First-principles data

crystal & symmetry & system & method & remark & result \\
\hline
HfO2 & Pca21 & interstitial B, in the lowest form on its migration path & HSE06 hybrid DFT & a rival form or path lies close; not checked against measurements & relaxation volume for q = +3, E$_{F}$ at the VBM 9.4 Å^3; relaxation volume in charge state +3 with the Fermi level at the conduction band minimum 13.7 Å^3 \\
clean W(110) surface & - & reaction EtOH → C2H5O* + H* (by C-H scission; EtOH = ethanol), 1.13 nm² cell, gas at 10 Pa & transition-state theory on rev-vdW-DF2//r²SCAN+rVV10 & this method missed its lab check on sticking probabilities; assumes that the H is carried off; with estimated vibrations & log10 of the net rate per site in s⁻¹ at 150 °C, for this reaction in the absence of competing ones 4.4; log10 of the net rate per site in s⁻¹ at 250 °C, for this reaction in the absence of competing ones 3.9; log10 of the net rate per site in s⁻¹ at 350 °C, for this reaction in the absence of competing ones 3.4; log10 of the net rate per site in s⁻¹ at 450 °C, for this reaction in the absence of competing ones 3.1 \\
clean Mo(110) surface & - & Cl atom (bonded to 3 Mo of the surface; one of 2 alike) of reacted SiH2Cl2 (split into SiH2 (on Mo) and 2 × Cl (on Mo)), coverage 0.89 per nm² & r²SCAN ΔSCF on r²SCAN+rVV10 geometries & not checked against measurements; other products may be lower & Cl 2p3/2 binding energy shift relative to Cl bonded to Si in gas-phase SiH$_{2}$Cl$_{2}$ (work function of the adsorbate-free surface added) -2.49 eV; Cl 2p3/2 BE shift, initial-state part (adsorbate-free surface WF added, reference: Cl bonded to Si in gas-phase SiH$_{2}$Cl$_{2}$) 0.95 eV; final-state contribution to the Cl 2p3/2 core-level shift relative to Cl bonded to Si in gas-phase SiH$_{2}$Cl$_{2}$, with the work function of the adsorbate-free surface added -3.44 eV \\
clean Ru(0001) surface & - & diethyl disulfide adsorbed, 1.01 nm² cell, gas at 10 Pa & transition-state theory on optB88-vdW//r²SCAN+rVV10 & not checked against measurements & log10 of the equilibrium fractional coverage by the intact molecule at 250 °C, ignoring reactions -5.3 \\
gaseous GeClI3 & - & name: chlorotriiodogermane & ωB97X-D3(BJ) & - & Hirshfeld charge on Ge 0.26 e; Hirshfeld charge on Cl -0.13 e; per-atom I Hirshfeld charge -0.04 e \\
amorphous In-Ga oxide (In:Ga = 1:1) & - & O atom (bonded to 2 In and 1 Ga; 2.93 Å from the defect) at interstitial H (charge -1; as a hydroxyl; nearest metals Ga at 2.3 Å, In at 2.5 Å, In at 2.7 Å, In at 2.7 Å and In at 2.9 Å) & r2SCAN meta-GGA & such values missed their lab check; a learned potential made the glass; metals trap two of the electrons, and in HSE06 such forms are almost never as stable as charge +1 & oxygen-17 quadrupolar coupling C_Q 5.74 MHz; quadrupolar asymmetry parameter η$_{Q}$ 0.27 \\
reaction HCl* → Cl* + H* on Si-terminated tetragonal MoSi2(112) precovered with 4.8 Si per nm² & - & 1.24 nm² cell & harmonic transition-state theory on rev-vdW-DF2 & this method missed its lab check on clean surfaces' barriers & log₁₀ of the forward rate constant k$_{f}$ (s⁻¹) at 200 °C 10.6; log₁₀ of the forward rate constant k$_{f}$ (s⁻¹) at 300 °C 10.8; log₁₀ of the forward rate constant k$_{f}$ (s⁻¹) at 400 °C 10.9; log₁₀ of the surface reaction probability per collision from the gas phase at 300 °C -0.5 \\
an isolated pair of neutral As and Pd atoms & - & lowest electronic state found, head-on collision, by centre-of-mass energy & scalar-relativistic ωB97M-V & not checked against measurements & classical turning point at 1 eV 1.830 Å; classical turning point at 3 eV 1.732 Å; classical turning point at 10 eV 1.560 Å; classical turning point at 30 eV 1.355 Å; classical turning point at 100 eV 1.110 Å; classical turning point at 300 eV 0.880 Å \\